Simulation summary

MACE-MPA-0 (machine-learned potential) predicts that CoPtCu2Al8 [C222] has a formation energy per atom of -0.39 eV/atom.
PET-OMat-S (machine-learned potential) predicts that TiPtSi2 [Pmmm] (uniaxially strained by -3.6% along [010]) has an E_strained − E_unstrained of -6.084 meV atom⁻¹ and a σ (uniaxial, tension positive) of 5.769 GPa.
MS2 predicts that Fe5Co3Pt2 [P4/mmm] has a density of electronic states g(E) within roughly 0.2 eV on either side of the Fermi level of 0.554 states/eV per atom, a spin polarization near the Fermi level of -46.51 % and a maximum atom-resolved spin moment of 3.106 μ_B.
LDA predicts that In3Sb [Pmm2] (-3.6% biaxial strain in the (100) plane) has a maximum distance from In to its first-shell neighbors of 3.382 angstrom and a strain along the (100) plane normal of 5.569 %.